compound	symmetry	functional	remark	result
VNbTa10	C2/m, monoclinic	PET-OMat-S (machine-learned potential)	without LO-TO splitting	top optical phonon 190 cm⁻¹
MgB2GeO6	R-3, rhombohedral	r2SCAN meta-GGA	-	static permittivity 8.2